| Compound | Case | Theory | Remark | Zn 2p3/2 core-level binding energy (CLBE, from the surface's pre-adsorption vacuum level, aligned to one measured peak) [eV] |
|---|---|---|---|---|
| unfunctionalized (10-10) face of ZnO in the wurtzite structure | surface Zn atom (bonded to 3 O, and to N of the adsorbate; level with the adsorbate-free surface's top heavy atom; Zn-O 1.94 to 2.06 Å, Zn-adsorbate N 2.03 Å) beside the adsorbed product of the step Hf(NMe2)4 → Hf(NMe2)3* + NMe2*, θ = 0.75 nm⁻² | HSE06 ΔSCF on r2SCAN+rVV10 geometries | its lab check passed, but had no case like this; its calibration, in a metal, may not carry over; the product may have lower forms | 1026.64 |
| a-InGaZnO4 (6.9 OH/nm²) | surface Zn atom (bonded to 4 O; 2.6 Å below the adsorbate-free surface's top heavy atom) beside intact adsorbed ZnCl2, θ = 0.86 nm⁻² | PBEsol ΔSCF on r2SCAN+rVV10 geometries | its lab check passed, but had no case like this; one small patch, and a learned potential made the glass; the surface is metastable, as it has a lower form; its calibration, in a metal, may not carry over; a bond of the surface opens | 1025.81 |